free-standing (110)-oriented film of polar orthorhombic HfO2 (Pmn21, 5 cation layers thick), reference cell for hkl: 3.4 × 5.1 × 3.8 Å, O → NH substitutions per face: 2 per 47 Å² | LDA on r2SCAN+rVV10 geometries (remark: not checked against measurements) | E_surf (mean of both faces, relative to the crystal and free NH3 and H2O at 0 K): 2.23 J/m² | formation energy relative to bulk monoclinic P21/c and gas-phase NH3 and H2O at 0 K: 751.6 meV per cation | E_rel of the parent crystal (reference: bulk monoclinic P21/c): 101.0 meV per cation | substitution energy relative to the clean slab, per O replaced by NH, with NH3 as reactant and H2O as by-product (negative if exothermic): 0.954 eV
free-standing (010) slab of monoclinic (P21/c) ZrO2 with 6 cation layers, H2O uptake: 4 per 27 Å² per face | one-shot HSE06 on r2SCAN+rVV10 orbitals and geometries (remark: the same calculation in r2SCAN+rVV10 missed its lab check) | E_surf (mean of both faces, relative to the crystal and free H2O at 0 K): -0.71 J/m² | adsorption energy per H2O relative to the bare film (negative if favorable): -0.838 eV
free-standing (011) slab of monoclinic (P21/c) Hf0.5Zr0.5O2 with 7 cation layers, Hf/Zr/Hf/Zr plane sequence, bare faces | HSE06 on r2SCAN+rVV10 geometries (remark: not checked against measurements) | E_surf (mean of both faces): 1.68 J/m² | energy measured from that of the bulk P21/c monoclinic structure: 562.0 meV per cation | absolute vacuum-level difference between the two surfaces: 0.43 eV